First-principles data

r2SCAN gives Li3As (space group P63/mmc) (at 300 K) a lattice thermal conductivity (a) of 3.4 W/(m K), a lattice thermal conductivity (b) of 3.4 W/(m K) and a lattice thermal conductivity (c) of 3.3 W/(m K).